Calculated properties

- LaAuO3 (#57): hybrid DFT (HSE06) theoretical minimum direct band gap 3.58 eV, theoretical density 8.46 g/cm³, energy relative to the most stable decomposition products -54 meV/atom
- Ca3SbBO3 (#194): r²SCAN+rVV10 formation energy from the elements -2.63 eV per atom
- CaY2BeO5 (#33): DFT (r2SCAN) theoretical density 5.08 g/cm³, energy relative to the most stable decomposition products 27 meV/atom, cohesive energy per atom 6.65 eV per atom
- CsZnScTe3 (#63): r²SCAN+rVV10 formation energy from the elements -1.20 eV per atom